La2PdAg (P2_1/m, no. 11) by r2SCAN → Pd–Ag nearest-neighbor distance 3.04 angstrom, La–Pd nearest-neighbor distance 3.11 angstrom
Ba2InTeO6 (Fm-3m, no. 225) by r2SCAN → Te–O nearest-neighbor distance 2.03 angstrom, In–O nearest-neighbor distance 2.17 angstrom, Ba–O nearest-neighbor distance 2.97 angstrom
SeAtBr (P1) by r2SCAN+rVV10 → Se–Br nearest-neighbor distance 2.35 angstrom, closest Se–Se contact distance 2.36 angstrom, Se–At nearest-neighbor distance 2.72 angstrom, At–Br nearest-neighbor distance 2.95 angstrom
Tl2PbHgBr4 (C2/m, no. 12) by r2SCAN+rVV10 → Pb–Br nearest-neighbor distance 2.99 angstrom, Tl–Br nearest-neighbor distance 3.19 angstrom, Tl–Hg nearest-neighbor distance 3.37 angstrom
C10H5F3N4S (P-1) by r2SCAN+rVV10 → H–N nearest-neighbor distance 1.01 angstrom, C–H nearest-neighbor distance 1.09 angstrom, C–N nearest-neighbor distance 1.16 angstrom, C–F nearest-neighbor distance 1.33 angstrom, closest C–C contact distance 1.37 angstrom, C–S nearest-neighbor distance 1.74 angstrom
ZrCo4Ga (F-43m, no. 216) by r2SCAN → closest Co–Co contact distance 2.40 angstrom, Co–Ga nearest-neighbor distance 2.82 angstrom, Zr–Co nearest-neighbor distance 2.82 angstrom
RbV3Sb5 (P6/mmm, no. 191) by r2SCAN+rVV10 → V–Sb nearest-neighbor distance 2.73 angstrom, closest V–V contact distance 2.73 angstrom, Rb–Sb nearest-neighbor distance 3.91 angstrom
Sr2ScCrO6 (C2/m, no. 12) by r2SCAN+U → Cr–O nearest-neighbor distance 1.82 angstrom, Sc–O nearest-neighbor distance 2.07 angstrom, Sr–O nearest-neighbor distance 2.60 angstrom
C16H10O4 (P-1, no. 2) by r2SCAN+rVV10 → C–H nearest-neighbor distance 1.08 angstrom, closest C–C contact distance 1.36 angstrom, C–O nearest-neighbor distance 1.37 angstrom
Rb2AuH3 (C2/c, no. 15) by r2SCAN → Au–H nearest-neighbor distance 1.67 angstrom, Rb–H nearest-neighbor distance 2.84 angstrom
Fe9ZnSi2 (I4/mmm, no. 139) by r2SCAN → closest Fe–Fe contact distance 2.43 angstrom, Fe–Si nearest-neighbor distance 2.44 angstrom, Fe–Zn nearest-neighbor distance 2.53 angstrom
ZrNbCu2Ge4 (P4mm, no. 99) by r2SCAN → Cu–Ge nearest-neighbor distance 2.46 angstrom, closest Ge–Ge contact distance 2.63 angstrom, Nb–Ge nearest-neighbor distance 2.75 angstrom, Zr–Ge nearest-neighbor distance 2.77 angstrom
SrLaPt2As2 (P-3m1) by r2SCAN → Pt–As nearest-neighbor distance 2.49 angstrom, La–Pt nearest-neighbor distance 3.24 angstrom, Sr–As nearest-neighbor distance 3.33 angstrom
Cs2OsO2Br4 (I4/mmm, no. 139) by r2SCAN+rVV10 → Os–O nearest-neighbor distance 1.73 angstrom, Os–Br nearest-neighbor distance 2.56 angstrom, Cs–Br nearest-neighbor distance 3.66 angstrom
Eu2O2Te (I4/mmm, no. 139) by r2SCAN → Eu–O nearest-neighbor distance 2.29 angstrom, Eu–Te nearest-neighbor distance 3.58 angstrom
MgCoIrAl (F-43m, no. 216) by r2SCAN → Co–Al nearest-neighbor distance 2.60 angstrom, Mg–Co nearest-neighbor distance 2.60 angstrom, Mg–Ir nearest-neighbor distance 2.60 angstrom
CaZnAs (C2/m, no. 12) by r2SCAN → closest Zn–Zn contact distance 2.54 angstrom, Zn–As nearest-neighbor distance 2.57 angstrom, Ca–As nearest-neighbor distance 2.93 angstrom
AgCo2Te4 (Fd-3m) by r2SCAN → Co–Te nearest-neighbor distance 2.57 angstrom, Ag–Te nearest-neighbor distance 2.70 angstrom
Ti3Nb3Ge4 (Amm2, no. 38) by r2SCAN → closest Ge–Ge contact distance 2.50 angstrom, Ti–Ge nearest-neighbor distance 2.58 angstrom, Nb–Ge nearest-neighbor distance 2.63 angstrom
Rb3KAu6S5 (P31m, no. 157) by r2SCAN+rVV10 → Au–S nearest-neighbor distance 2.31 angstrom, K–S nearest-neighbor distance 3.27 angstrom, Rb–S nearest-neighbor distance 3.32 angstrom
Ba2InBiAs (P2_1/m, no. 11) by r2SCAN+rVV10 → In–As nearest-neighbor distance 2.57 angstrom, In–Bi nearest-neighbor distance 2.94 angstrom, Ba–As nearest-neighbor distance 3.12 angstrom
LiLa2ThS5 (Cmc2_1, no. 36) by r2SCAN → Li–S nearest-neighbor distance 2.35 angstrom, Th–S nearest-neighbor distance 2.68 angstrom, La–S nearest-neighbor distance 2.91 angstrom
FeNiPd (C2/m, no. 12) by r2SCAN → Fe–Ni nearest-neighbor distance 2.48 angstrom, Ni–Pd nearest-neighbor distance 2.56 angstrom
Hf2PtCu (P2_1/m, no. 11) by r2SCAN → Pt–Cu nearest-neighbor distance 2.72 angstrom, Hf–Cu nearest-neighbor distance 2.74 angstrom, Hf–Pt nearest-neighbor distance 2.75 angstrom
C3H4N2OS (P2_1/c, no. 14) by r2SCAN+rVV10 → H–N nearest-neighbor distance 1.02 angstrom, C–H nearest-neighbor distance 1.09 angstrom, C–O nearest-neighbor distance 1.24 angstrom, C–N nearest-neighbor distance 1.32 angstrom, C–S nearest-neighbor distance 1.75 angstrom
Rb3Ca2PuO6 (C2/m, no. 12) by r2SCAN → Pu–O nearest-neighbor distance 2.17 angstrom, Ca–O nearest-neighbor distance 2.40 angstrom, Rb–O nearest-neighbor distance 2.84 angstrom
Mn3AsN (I4/mcm) by r2SCAN → Mn–N nearest-neighbor distance 2.08 angstrom, Mn–As nearest-neighbor distance 2.59 angstrom
C8H7O2RbTe (P2_1/c, no. 14) by r2SCAN+rVV10 → H–C nearest-neighbor distance 1.08 angstrom, C–O nearest-neighbor distance 1.24 angstrom, closest C–C contact distance 1.39 angstrom, C–Te nearest-neighbor distance 2.11 angstrom, Rb–O nearest-neighbor distance 2.87 angstrom
Y3RhSi3 (Pnma, no. 62) by r2SCAN → Rh–Si nearest-neighbor distance 2.48 angstrom, closest Si–Si contact distance 2.52 angstrom, Y–Si nearest-neighbor distance 2.84 angstrom
K4Y3PaTe8 (R-3m, no. 166) by r2SCAN+rVV10 → Y–Te nearest-neighbor distance 3.10 angstrom, Pa–Te nearest-neighbor distance 3.14 angstrom, K–Te nearest-neighbor distance 3.45 angstrom
K2ScPuO6 (Fm-3m, no. 225) by r2SCAN → Pu–O nearest-neighbor distance 2.00 angstrom, Sc–O nearest-neighbor distance 2.11 angstrom, K–O nearest-neighbor distance 2.91 angstrom
C10H18CuN6S2 (P-1, no. 2) by r2SCAN+rVV10 → C–H nearest-neighbor distance 1.09 angstrom, C–N nearest-neighbor distance 1.30 angstrom, C–S nearest-neighbor distance 1.76 angstrom, Cu–N nearest-neighbor distance 1.95 angstrom